Formula  Space group  System  Method  Remark  Result
manganese telluride (MnTe4)  P4/mcc  -  DFT-HSE06  not the ground state; doubtful: it includes the strain energy of another functional's geometry  formation energy per atom 0.03 eV per atom
Mg2SnGeN4  Pc  V_Ge^×, 32-atom cell  DFT-PBEsol  doubtful: the moment doesn't fit the electron count, so bands are partly filled on this k-mesh  total magnetic moment per cell 2.851 μ_B; maximum atom-resolved spin moment 0.517 μ_B
tantalum tungsten tin sulfide (TaW2SnS8)  Cm  freestanding sheet, 1 layer  r²SCAN+SOC  -  density of states N(E) averaged over approximately E_F ± 0.2 eV 0.316 states/eV per atom
intermetallic Ti2Ta2Ru3Cu  R3m  V_Ti^× (next to 3 Cu and 5 Ru), 32-atom cell  EV93  -  density of states N(E) averaged over approximately E_F ± 0.4 eV 0.530 states/eV per atom